Relaxed structures from a DFT study of one impact of a neutral 35 eV Ar atom on a monolayer of WSe2; incident along the normal, on a line that passes 0.51 Å from Se at the top and 1.48 Å from W 1.7 Å below the top

They can include metastable forms, forms that only their symmetry keeps from distorting, and reference structures, such as a clean host or a free molecule. Many lattices were held, and may come from another functional. Learned potentials proposed many of the starting structures, and made any amorphous part.

A slab after an impact (62 Se and 31 W atoms), relaxed in r2SCAN:
93
Lattice="11.5499 -14.2893 0 6.5999 17.1471 0 0 0 17.3" pbc="T T F"
Se 1.884 1.116 1.436
Se 5.123 0.993 1.74
Se 3.423 4.006 1.735
Se 11.66 -10.477 1.892
Se 9.945 -7.531 1.856
Se 13.231 -7.54 1.877
Se 5.076 -4.799 1.854
Se 8.299 -4.768 1.924
Se 11.566 -4.74 1.915
Se 14.85 -4.744 1.921
Se 6.668 -1.917 1.874
Se 9.888 -1.92 1.909
Se 13.119 -1.933 1.934
Se 3.369 -1.812 1.88
Se 11.461 0.918 1.933
Se 14.642 0.858 1.939
Se 8.284 0.968 1.885
Se 16.304 3.609 1.932
Se 13.033 3.734 1.878
Se 9.875 3.841 1.927
Se 6.661 3.887 1.865
Se 5.026 6.784 1.887
Se 8.301 6.757 1.925
Se 6.647 9.641 1.941
Se 4.792 12.329 1.874
Se 6.329 15.217 1.933
Se 6.673 -7.673 1.956
Se 11.61 6.69 1.952
Se 9.92 9.614 1.955
Se 8.239 12.635 2.042
Se 15.047 6.541 2.051
W 3.494 2.062 3.269
W 13.333 -9.464 3.494
W 5.057 -0.858 3.495
W 6.629 1.946 3.513
W 4.998 4.848 3.51
W 10.457 -11.834 3.628
W 10.086 -9.278 3.605
W 8.317 -6.665 3.601
W 11.57 -6.63 3.584
W 3.615 -3.782 3.592
W 6.653 -3.813 3.579
W 9.924 -3.805 3.593
W 13.188 -3.816 3.601
W 11.482 -0.978 3.608
W 14.736 -1.021 3.628
W 8.26 -0.939 3.565
Se 1.307 0.762 3.641
W 16.22 1.76 3.64
W 9.855 1.921 3.594
W 13.053 1.869 3.629
W 14.591 4.5 3.639
W 8.254 4.829 3.571
W 11.509 4.766 3.613
W 13.295 7.569 3.617
W 3.332 7.651 3.564
W 6.647 7.714 3.586
W 9.951 7.68 3.601
W 4.926 10.497 3.608
W 11.626 10.504 3.6
W 8.272 10.613 3.611
W 6.244 13.282 3.632
W 8.193 14.994 3.621
Se 4.9 1.04 5.112
Se 3.358 3.793 5.117
Se 13.256 -7.611 5.221
Se 6.618 -1.867 5.221
Se 8.197 0.977 5.236
Se 6.599 3.854 5.199
Se 15.044 6.566 5.2
Se 4.998 6.708 5.225
Se 8.281 6.734 5.248
Se 8.266 12.628 5.19
Se 11.722 -10.431 5.258
Se 6.672 -7.658 5.256
Se 9.959 -7.516 5.341
Se 5.087 -4.784 5.325
Se 11.563 -4.757 5.272
Se 14.845 -4.787 5.261
Se 8.287 -4.75 5.259
Se 13.1 -1.953 5.294
Se 9.849 -1.914 5.271
Se 3.438 -1.792 5.253
Se 14.629 0.849 5.329
Se 11.425 0.915 5.29
Se 16.306 3.621 5.346
Se 9.832 3.841 5.259
Se 11.592 6.695 5.269
Se 6.643 9.611 5.264
Se 9.927 9.61 5.252
Se 6.342 15.207 5.335
Se 13.005 3.737 5.378
Se 4.789 12.302 5.376
